- hydroxylated monoclinic HfO2(-111), with 2.3 terminal OH, 2.3 bridging OH and 2.3 H2O per nm², recoil ejection of Hf from the surface, kick along the outward normal to the Hf atom, which has 6 Hf-O bonds to the surface and lies 2.31 Å below the highest atom, 1.31 nm² cell at 0 K: r2SCAN+rVV10 on r2SCAN geometries (remark: not checked against measurements) ΔE for removal of neutral Hf to infinity (all atoms frozen) 25.07 eV